formula; case; method; remark; electronic reaction energy [eV]; reaction free energy with each gas at 1 bar (200 °C) [eV]; reaction free energy with each gas at 1 bar (300 °C) [eV]; reaction free energy with each gas at 1 bar (400 °C) [eV]
the reaction RuCp2(g) + 25/2 O2(g) → Ru(s) + 10 CO2(g) + 5 H2O(g); -; optB88-vdW//rev-vdW-DF2; this method missed its lab check, putting depositions too far uphill; -52.88; -53.33; -53.51; -53.69
the reaction MoO2Cl2(g) + 3 CH3CH2OH(g) → Mo(s) + 3 CH3CHO(g) + 2 HCl(g) + 2 H2O(g); -; r2SCAN+rVV10//rev-vdW-DF2; this method missed its lab check, putting depositions too far uphill; 3.40; 0.89; 0.46; 0.02
1:2:2 reaction of gaseous Mo(PF3)6, SiHCl3 and H2 yielding one formula unit of solid MoSi2 plus 6 PF3(g) and 6 HCl(g); -; RPBE//rev-vdW-DF2; this method missed its lab check, putting depositions too far uphill; 4.73; -0.95; -2.04; -3.11
the reaction 11/3 WSi2(s) + W(C6H6)2(g) → 22/3 SiC(s) + 14/3 WC(s) + 6 H2(g); -; optB88-vdW//rev-vdW-DF2; this method missed its lab check, putting depositions too far uphill; -7.04; -10.70; -11.18; -11.66
reaction Rh(C2H4)2(acac)(g) → Rh(s) + CH2CO(g) + 2 C2H4(g) + C2H2(g) + CO(g) + 3/2 H2(g); acac: acetylacetonate; rev-vdW-DF2; this method missed its lab check, putting depositions too far uphill; 5.74; 1.05; 0.22; -0.61
reaction Ti(CH3)2Cp2(g) + 3 Al(CH3)3(g) → Al3Ti(s) + 21/5 CpH(g) + 89/10 H2(g); -; r2SCAN+rVV10//rev-vdW-DF2; this method missed its lab check, putting depositions too far uphill; 7.36; 1.67; 0.78; -0.11
reaction Ta(N(CH3)2)5(g) + 49/2 SiH2Cl2(g) → TaSi2(s) + 4 SiHCl3(g) + 37/2 SiCl2(g) + 10 H2(g) + 10 CH4(g) + 5 NH3(g); -; optB88-vdW//rev-vdW-DF2; this method missed its lab check, putting depositions too far uphill; 16.26; 1.24; -1.85; -4.91
the reaction Ir(C2H4)2(acac)(g) + 1/6 Zn(C2H5)2(g) → Ir(s) + 1/6 Zn(g) + 2 C2H4(g) + 11/6 C2H2(g) + 2 CO(g) + 5/2 H2(g); acac: acetylacetonate; RPBE//rev-vdW-DF2; this method missed its lab check, putting depositions too far uphill; 6.42; 0.34; -0.73; -1.80
reaction Ni(tmeda)Cl2(g) + 6 SiH3Cl(g) → NiSi2(s) + tmeda(g) + 4 SiCl2(g) + 9 H2(g); tmeda: tetramethylethylenediamine; RPBE//rev-vdW-DF2; this method missed its lab check, putting depositions too far uphill; 3.13; -1.69; -2.57; -3.46
reaction Cu(hfac)2(g) + 4 [AlH(CH3)2]2(g) → CuAl2(s) + 2 Al(hfac)(CH3)2(g) + 4 Al(CH3)3(g) + 4 H2(g); hfac: hexafluoroacetylacetonate; rev-vdW-DF2; this method missed its lab check, putting depositions too far uphill; -2.83; -6.39; -7.08; -7.77
reaction 3 Ir(acac)3(g) + 5 SiH4(g) → Ir3Si5(s) + 9/2 CH3CHCH2(g) + 9 CH2CO(g) + 9/2 C2H4(g) + 9/2 CO2(g) + 10 H2(g); acac: acetylacetonate; RPBE//rev-vdW-DF2; this method missed its lab check, putting depositions too far uphill; 3.75; -16.42; -20.18; -23.92
reaction 3 MoH2Cp2(g) + SiCl4(g) + 8 H2(g) → Mo3Si(s) + 3 CpH(g) + 15/2 C2H4(g) + 4 HCl(g); -; rev-vdW-DF2; this method missed its lab check, putting depositions too far uphill; 2.00; -0.28; -0.98; -1.63
reaction Ni(CH2CHCH2)2(g) → Ni(s) + CH3CHCH2(g) + CH2CCH2(g); -; RPBE//rev-vdW-DF2; this method missed its lab check, putting depositions too far uphill; 0.12; -0.79; -0.96; -1.14
reaction TiBr4(g) + 7/6 Al(CH3)3(g) → TiAl(s) + 1/6 AlBr3(g) + 7/2 CH3Br(g); -; rev-vdW-DF2; this method missed its lab check, putting depositions too far uphill; 3.87; 3.31; 3.19; 3.07